Computed values

- Mg3Ni2In4 in C2/m: r2SCAN (remark: metallic, and in good metals electrons carry most of the heat) bulk modulus divided by modulus of rigidity 2.61, speed of longitudinal sound waves 3.65 km/s, shear wave velocity 1.84 km/s, average elastic wave velocity v_m 2.06 km/s, Debye characteristic temperature 226 K, minimum phonon thermal conductivity 0.55 W/m·K
- orthorhombic Ca3SnTe4 in No. 65: r2SCAN+rVV10 bulk modulus divided by modulus of rigidity 1.63, speed of longitudinal sound waves 4.01 km/s, shear wave velocity 2.33 km/s, average elastic wave velocity v_m 2.59 km/s, Debye characteristic temperature 242 K, minimum phonon thermal conductivity 0.48 W/m·K
- Sc5Ru4Pt in P4/mmm: r2SCAN (remark: metallic, and in good metals electrons carry most of the heat) bulk modulus divided by modulus of rigidity 2.53, speed of longitudinal sound waves 5.30 km/s, shear wave velocity 2.70 km/s, average elastic wave velocity v_m 3.02 km/s, Debye characteristic temperature 353 K, minimum phonon thermal conductivity 0.92 W/m·K
- monoclinic SrLaAgS3 in No. 12: r2SCAN+rVV10 bulk modulus divided by modulus of rigidity 2.13, speed of longitudinal sound waves 4.45 km/s, shear wave velocity 2.39 km/s, average elastic wave velocity v_m 2.67 km/s, Debye characteristic temperature 273 K, minimum phonon thermal conductivity 0.61 W/m·K
- rhombohedral Sc8CAs3S3 in No. 166: r2SCAN (remark: metallic, and in good metals electrons carry most of the heat) bulk modulus divided by modulus of rigidity 1.43, speed of longitudinal sound waves 6.57 km/s, shear wave velocity 3.95 km/s, average elastic wave velocity v_m 4.37 km/s, Debye characteristic temperature 484 K, minimum phonon thermal conductivity 1.1 W/m·K
- MnUO4 in Imma: r2SCAN+U bulk modulus divided by modulus of rigidity 1.68, speed of longitudinal sound waves 4.64 km/s, shear wave velocity 2.67 km/s, average elastic wave velocity v_m 2.97 km/s, Debye characteristic temperature 375 K, minimum phonon thermal conductivity 1.0 W/m·K
- monoclinic LiBaB3S6 in No. 9: r2SCAN bulk modulus divided by modulus of rigidity 2.25, speed of longitudinal sound waves 3.82 km/s, shear wave velocity 2.02 km/s, average elastic wave velocity v_m 2.26 km/s, Debye characteristic temperature 238 K, minimum phonon thermal conductivity 0.55 W/m·K
- double perovskite Sr2GdRuO6: r2SCAN bulk modulus divided by modulus of rigidity 2.17, speed of longitudinal sound waves 6.12 km/s, shear wave velocity 3.27 km/s, average elastic wave velocity v_m 3.65 km/s, Debye characteristic temperature 452 K, minimum phonon thermal conductivity 1.2 W/m·K